Co6PtNi (P-6m2, No. 187) (uniaxial strain ∥ [0001]: +1.6%) was studied in GGA-PBEsol, where its D(E) averaged from about 0.2 eV below to about 0.2 eV above E_F equals 0.706 states/eV per atom, its DOS spin polarization near E_F equals -54.69 %, its largest on-site spin moment equals 1.693 Bohr magnetons, its strain energy per atom equals 3.214 meV atom⁻¹ and its σ_uniaxial (tensile > 0) equals 5.929 GPa.
Within GGA-PBE, Fe2Co3Pt3 (P-4m2, No. 115) is found to have a D(E) averaged from about 0.2 eV below to about 0.2 eV above E_F of 0.800 states/eV per atom, a DOS spin polarization near E_F of -58.52 % and a largest on-site spin moment of 3.053 Bohr magnetons.
Within DFT-LDA, NbSSe (R3m) (on the lattice of MoSSe) is found to have a D(E) averaged from about 0.2 eV below to about 0.2 eV above E_F of 0.830 states/eV per atom and an average Fermi velocity of 2.554 10⁵ m/s.
InGa2Sb2Bi (P3m1, No. 156) was studied in GGA-PBEsol (remark: doubtful), where its D(E) averaged from about 0.2 eV below to about 0.2 eV above E_F equals 0.044 states/eV per atom.
fluorite-type TiH2 (uniaxial strain ∥ [111]: -1.2%) was studied in DFT-LDA, where its D(E) averaged from about 0.2 eV below to about 0.2 eV above E_F equals 0.562 states/eV per atom, its average Fermi velocity equals 1.947 10⁵ m/s, its strain energy per atom equals -0.325 meV atom⁻¹ and its σ_uniaxial (tensile > 0) equals 0.671 GPa.
Within GGA-PBE, Ni2Cu5 (C2/m) (-1% biaxial strain in the (001) plane) is found to have a D(E) averaged from about 0.2 eV below to about 0.2 eV above E_F of 0.589 states/eV per atom, a strain energy per atom of 1.765 meV atom⁻¹ and a ⟨σ_∥⟩ (tension positive) of -2.307 GPa.
Within MS2, RuCo3Cu2 (Pmmm, No. 47) is found to have a D(E) averaged from about 0.2 eV below to about 0.2 eV above E_F of 0.815 states/eV per atom, a DOS spin polarization near E_F of -40.28 % and a largest on-site spin moment of 1.877 Bohr magnetons.
An ultrathin sheet of Hf3VS8 was studied in GGA-PBE, where its D(E) averaged from about 0.2 eV below to about 0.2 eV above E_F equals 0.346 states/eV per atom, its DOS spin polarization near E_F equals 98.16 % and its largest on-site spin moment equals 0.990 Bohr magnetons.
SrZrNi4P4 (C2/m) (-1.5% biaxial strain in the (100) plane, other dimensions held) was studied in r²SCAN, where its D(E) averaged from about 0.2 eV below to about 0.2 eV above E_F equals 0.296 states/eV per atom.
Within r²SCAN, Ni3Ag3Sn2 (Pm, No. 6) ((001) plane strained biaxially by +3.6%) is found to have a D(E) averaged from about 0.2 eV below to about 0.2 eV above E_F of 0.408 states/eV per atom, a strain energy per atom of 15.52 meV atom⁻¹ and a ⟨σ_∥⟩ (tension positive) of 4.179 GPa.
Within r²SCAN, L12 Ni3Ge (Pm-3m, No. 221) (remark: doubtful) is found to have a D(E) averaged from about 0.2 eV below to about 0.2 eV above E_F of 0.488 states/eV per atom.
Within revPBE, SnSi2 (Imma, No. 74) (at 3 GPa) is found to have a D(E) averaged from about 0.2 eV below to about 0.2 eV above E_F of 0.142 states/eV per atom.
ZrTiN2 (R-3m, No. 166) ((0001) plane strained biaxially by +2%) was studied in GGA-PBEsol, where its D(E) averaged from about 0.2 eV below to about 0.2 eV above E_F equals 0.402 states/eV per atom, its strain energy per atom equals 11.77 meV atom⁻¹ and its ⟨σ_∥⟩ (tension positive) equals 8.965 GPa.
MgIn3 (P4/mmm, No. 123) (initially P4/mmm) was studied in DFT-LDA, where its D(E) averaged from about 0.2 eV below to about 0.2 eV above E_F equals 0.416 states/eV per atom, its G_H equals 11.61 GPa, its isotropic Young's modulus in the Voigt–Reuss–Hill (VRH) scheme equals 32.12 GPa, its elastic tensor component C11 equals 67.68 GPa, its elastic tensor component C12 equals 33.66 GPa and its elastic tensor component C13 equals 36.59 GPa.
Within DFT-LDA, cubic CaRuO3 (Pm-3m) is found to have a D(E) averaged from about 0.2 eV below to about 0.2 eV above E_F of 0.712 states/eV per atom, a DOS spin polarization near E_F of 13.37 % and a largest on-site spin moment of 0.753 Bohr magnetons.
GaAl2As2Bi (P3m1) was studied in PBEsol+D3(BJ), where its D(E) averaged from about 0.2 eV below to about 0.2 eV above E_F equals 0.043 states/eV per atom.
Within DFT-LDA, MnFe2Ni3 (P4/mmm, No. 123) ((001) plane strained biaxially by +0.8%) is found to have a D(E) averaged from about 0.2 eV below to about 0.2 eV above E_F of 1.196 states/eV per atom, a DOS spin polarization near E_F of -20.16 %, a largest on-site spin moment of 2.167 Bohr magnetons, a strain energy per atom of 1.616 meV atom⁻¹ and a ⟨σ_∥⟩ (tension positive) of 2.762 GPa.
Within GGA-PBE, an ultrathin sheet of LuLaTe6 (biaxial strain ε_∥ = -2.4%) is found to have a D(E) averaged from about 0.2 eV below to about 0.2 eV above E_F of 0.223 states/eV per atom, a strain energy per atom of 15.34 meV atom⁻¹ and an average in-plane stress σ_2D (+ tensile, − compressive) of -4.883 N/m.
GeNiSi (F-43m, No. 216) was studied in GGA-PBE, where its D(E) averaged from about 0.2 eV below to about 0.2 eV above E_F equals 0.350 states/eV per atom and its average Fermi velocity equals 7.482 10⁵ m/s.
Within SCAN, TiSSe (P-6m2, No. 187) (remark: doubtful) is found to have a D(E) averaged from about 0.2 eV below to about 0.2 eV above E_F of 0.230 states/eV per atom.
Within GGA-PBE, TiGe (Fm-3m, No. 225) is found to have a D(E) averaged from about 0.2 eV below to about 0.2 eV above E_F of 0.309 states/eV per atom and an average Fermi velocity of 3.588 10⁵ m/s.
Within AM05, Ni3Sn4 (C2/m, No. 12) is found to have a D(E) averaged from about 0.2 eV below to about 0.2 eV above E_F of 0.409 states/eV per atom.
Within GGA-PBEsol, ZrTiSe4 (P-4m2) is found to have a D(E) averaged from about 0.2 eV below to about 0.2 eV above E_F of 0.135 states/eV per atom.
TaWMo2P4 (Pmm2, No. 25) ((001) plane strained biaxially by +0.8%) was studied in revPBE, where its D(E) averaged from about 0.2 eV below to about 0.2 eV above E_F equals 0.381 states/eV per atom.